Formula  Symmetry  Theory  Formation energy from the elements [eV per atom]  measured
Sr2ZnCoO4  P3121  HSE06  -2.1  -
Mn-Pd-Al compound MnPd₂Al₆  I4/mmm, #139  r2SCAN  -0.4  -
Sr₇V₈O₂₄ (strontium vanadium oxide)  Pm-3m, #221  r2SCAN  -3.0  -
Nb4Ge3  P63/mcm  r2SCAN  -0.5  -
SnGeTe₃  P-31m, #162  rev-vdW-DF2  -0.1  -
MnCrOF₂  P2/m, #10  r2SCAN+U  -2.5  -
Mn-Co-Al compound Mn₅Co₂Al  P4/mmm, #123  r2SCAN  -0.2  -
Ba₂ScCrN₄ (barium scandium chromium nitride)  Pca2₁, #29  r2SCAN  -1.1  -
LaYCo2Ni6B2  P6/mmm  r2SCAN  -0.3  -
Zn₄BeTe₅ (zinc beryllium telluride)  R3m, #160  HSE06+D3  -0.5  -
iron sesquioxide (Fe₂O₃)  P6₃/mmc, #194  r2SCAN+U  -1.6  Fe2O3 (R-3c): formation enthalpy = -824.2 kJ/mol
Hf-Fe-Be compound Hf₂Fe₂Be₁₅  R-3m, #166  r2SCAN  -0.2  -
ScTi₄P₅ (scandium titanium phosphide)  C2/c, #15  r2SCAN+rVV10  -1.4  -
Pd₅Te₃ (palladium telluride)  C2, #5  r2SCAN+rVV10  -0.3  -
CrB-type manganese monoboride  -  r2SCAN  -0.5  MnB (orthorhombic, Pnma): formation enthalpy = -75.3 kJ/mol (298.15 K)
Pb₂TiO₄ (lead titanium oxide)  P4/nmm, #129  r2SCAN+rVV10  -2.0  -